With r²SCAN+rVV10, we obtain for Sn3Ir2S3 (R-3) a total magnetic moment per atom of 0.0 μB/atom.
With DFT-r2SCAN, we obtain for ordered Cs0.2Rb0.8I (Pmma) a total magnetic moment per atom of 0.0 μB/atom.
Calculations on Fr3Ra2SbBr4 (R-3m) with r²SCAN+rVV10 yield a total magnetic moment per atom of 0.0 μB/atom.
With r²SCAN+rVV10, we obtain for Ac2O3 (P-3m1) a total magnetic moment per atom of 0.0 μB/atom.